Calculated properties

| crystal | symmetry | method | remark | heat of formation [eV/atom] |
|---|---|---|---|---|
| AlInS₂Se | Cmc2₁ | rev-vdW-DF2 | - | -0.85 |
| NaBeSb | P63/mmc | SevenNet-l3i5+D3(BJ) (machine-learned potential) | - | -0.15 |
| Ga₂In₂Ba | I4/mmm | MACE-MPA-0 (machine-learned potential) | - | -0.41 |
| Al₁₂NiCu | R-3 | PET-OMat-S (machine-learned potential) | - | -0.07 |
| Sn₂AuPdLa | P2₁/m | r²SCAN+D3(BJ)-ATM | - | -0.81 |
| TaTi2SnSe8 | P3m1 | rev-vdW-DF2 | doubtful: it includes the strain energy of another functional's geometry | -0.81 |
| Be₂RbF₅ | C2 | HSE06 hybrid DFT | - | -3.34 |
| yttrium oxyorthogermanate | C2/c | DFT-LDA | doubtful: it includes the strain energy of another functional's geometry | -3.27 |
| InZr5N4 | C2/m | optB88-vdW | doubtful: it includes the strain energy of another functional's geometry | -1.17 |
| Ti₆C₃S₂ | C2/m | SCAN+rVV10 | doubtful: it includes the strain energy of another functional's geometry | -1.23 |
| Ti3VC2Sb2 | P3m1 | r2SCAN meta-GGA | - | -0.71 |
| Ga2Al5N7 | C2/m | HSE06 hybrid DFT | - | -0.98 |